Task: estimate the HSE06+D3(BJ) result for MoSe2 [P21/m] (-3.6% biaxial strain in the (001) plane).
Answer: calculated Eg 0.0 eV
Experimentally, unstrained MoSe2 (P63/mmc) has a band gap of 1.09 eV (indirect, bulk).

Q: What does M06-SX give for C4 Hf1 Mo1 Nb2 [C2/m, monoclinic]?
A: The calculated Eg is 0.0 eV.

Q: What does SOGGA give for Ge2 Ta1 [C2/m, monoclinic]?
A: The calculated Eg is 0.0 eV.
Experimentally, Ge2 Ta1 (phase not stated) has a band gap of 0 eV (metallic, no gap).

Q: What does r²SCAN give for Co3 Ni3 Pd2 [Pmmm, orthorhombic]?
A: The calculated Eg is 0.0 eV.

Q: What does HSE06+D3 give for C1 S2 [Pnma, orthorhombic]?
A: The calculated Eg is 4.2 eV.

Task: estimate the r2SCAN+SOC result for CaNiO2 [P4/mmm].
Answer: calculated Eg 0.0 eV

Task: estimate the AM05 result for Mn1 Mo1 Ni2 [I4/mmm, tetragonal].
Answer: calculated Eg 0.0 eV

Q: What does HSE give for Al5P2AsSb2 [Imm2] (at 3 GPa)?
A: The calculated Eg is 1.5 eV.